DFT results

According to HISS, ScCuTe₂ in I4̄2d, tetragonal has a volume of 31 Å³ per atom.

According to r2SCAN+rVV10, ordered Co₅Si₀.₅Ge₀.₅ in C2/m, monoclinic has a volume of 11 Å³ per atom.

At the EAM (force field) level, NiMoTi in Fmmm, orthorhombic shows a volume of 15 Å³ per atom.

At the DFT-LDA level, Ti₂WZr in Fm3̄m, cubic shows a volume of 16 Å³ per atom.